{"formula": "Sn on Ga's site with added H near the interface of amorphous Al2O3 on β-Ga2O3(-201)", "case": "0.5 Å inside β-phase Ga2O3 from interface #1", "xc": "hybrid DFT (HSE06)", "remark": "one site in one model; includes a wider rearrangement of the stack; this method missed its lab check", "E(+2/0) − EV(β-Ga2O3) [eV]": 3.31}